First-principles data

tetragonal (P42/nmc) phase of Hf0.5Zr0.5O2 doped with Gd on 6.25% of cation sites, with 1.56% of the O sites vacant for charge compensation, epitaxial constraint: polar phase (001), biaxial strain -3%, orientation of lowest energy for this phase, 1 SQS, Hf15Zr15Gd2O63; r2SCAN+rVV10; effective coordination number of Gd 7.8; mean bond length of Gd 2.329 Å; effective coordination number of Hf 6.4; mean bond length of Hf 2.110 Å; effective coordination number of Zr 6.9; mean bond length of Zr 2.147 Å